At the r²SCAN+rVV10 level, a short-circuited Rh(111)/Hf0.5Zr0.5O2(001)/Rh(111) capacitor with a polar Pca2_1 film (8 cation planes thick, ordered alloy, fcc Rh strained to fit the film, abrupt single-domain model, polarization counted from cubic fluorite, at the interface that the polarization points away from) (remark: not checked against measurements; the electrode is strained by up to 5.4%) shows a N_contacts/A for O(film)–Rh(electrode) of 12.6 per nm², a closest O(film)···Rh(electrode) contact of 2.00 angstrom, an average O(film)–Rh(electrode) contact distance of 2.10 angstrom, a N_contacts/A for Zr(film)–Rh(electrode) of 11.4 per nm², a closest Zr(film)···Rh(electrode) contact of 3.01 angstrom and an average Zr(film)–Rh(electrode) contact distance of 3.45 angstrom.